DFT results

InGaSb2 [Pmm2] by GGA-PBEsol => lowest optical-branch frequency at the BZ center (negative for an imaginary mode) 30.96 cm^-1